schreibersite (triiron phosphide), neutral P on the Fe site (next to 12 Fe and 2 P), 32-site supercell by GGA-PBEsol -> average outward displacement of the defect's nearest neighbors 0.013 Å, maximum change in position of a host atom 0.175 Å
ordered Sn$_{0.75}$Ge$_{0.25}$O$_2$ [Pmmm], F substitutional on O (site 3 of 4), 1 out of 16 by PBEsol+D3(BJ) -> calculated widest gap in the density of states around E$_F$ 0.264 eV, calculated E$_{LUMO}$ − E$_{HOMO}$ 0.000 eV
rhombohedral Au1 Cr1 S2 [R-3m], neutral sulfur-site vacancy (V_S), 32-atom host supercell, chemical potentials taken from the elemental phases by PET-OMat-S (machine-learned potential) -> E$_{form}$ 2.1 eV
ferroelectric lithium niobate [R3c] by r²SCAN (remark: doubtful: it includes the strain energy of another functional's geometry) -> formation energy -2.8 eV/atom [measured: formation enthalpy -1365.2 kJ/mol (hexagonal, 298 K)]
antimony telluride [Pnma], 2D sheet, 2-layer stack by HSE06@PBE -> ionisation energy 4.7 eV
Ti$_3$NbSi$_4$ [Pmmm] by GGA-PBE -> near-Fermi-level density of states (DOS, window half-width ≈ 0.4 eV) 0.618 states/eV per atom
ordered Hf$_{0.5}$Ti$_{0.5}$Te$_5$ [Amm2], 2D sheet, layer number N = 1 by GGA-PBE (remark: doubtful) -> workfunction 3.8 eV
sphalerite zinc telluride, neutral Te vacancy, 32-site supercell by HSE06@PBE -> calculated widest gap in the density of states around E$_F$ 2.210 eV, calculated E$_{LUMO}$ − E$_{HOMO}$ 2.210 eV [measured: undoped ZnTe (cubic, F-43m): band gap 2.2 eV (298 K)]